r2SCAN+U+rVV10 gives Cs2MnBr6 in Fm-3m an electron effective mass of 1.72 mₑ.